First-principles data

| crystal | space group | functional | calculated fundamental gap including spin–orbit effects [eV] | calculated density [g/cm3] | E_compound − E_competing phases [meV/atom] |
|---|---|---|---|---|---|
| BaSr3Zr4O12 | I4mm | r2SCANh | 4.66 | 5.60 | 26 |